{"formula": "lanthanum silicide La3Si2", "sg": "P4/mbm, tetragonal", "xc": "DFT (r2SCAN)", "plasma frequency [eV]": 2.04, "rms Fermi velocity [×10⁵ m/s]": 2.41, "resistivity times mean free path [×10⁻¹⁶ Ω m²]": 31.0, "lowest plasma frequency [eV]": 2.04, "highest plasma frequency [eV]": 2.06, "resistivity times mean free path along best axis [×10⁻¹⁶ Ω m²]": 31.0}
{"formula": "Pd-Pt-Ga compound PdPt9Ga2", "sg": "P4/mmm, tetragonal", "xc": "DFT (r2SCAN)", "states at the Fermi level per eV per atom of its element (Pd 4d)": 0.85, "states at the Fermi level per eV per atom of its element (Pt 5d)": 0.98, "states at the Fermi level per eV per atom of its element (Ga 4s)": 0.088, "states at the Fermi level per eV per atom of its element (Ga 4p)": 0.11}
{"formula": "Sc-Ni-Ga compound Sc4Ni2Ga5", "sg": "P2/m, monoclinic", "xc": "DFT (r2SCAN)", "nearest neighbours (Ni–Ni) [Å]": 2.50, "nearest neighbours (Ni–Ga) [Å]": 2.52, "nearest neighbours (Sc–Ni) [Å]": 2.61, "nearest neighbours (Ga–Ga) [Å]": 2.62}
{"formula": "samarium magnesium aluminum sulfide Sm3MgAlS7", "sg": "P6_3, hexagonal", "xc": "DFT (r2SCAN)", "distance to the next valence band [eV]": 0.00}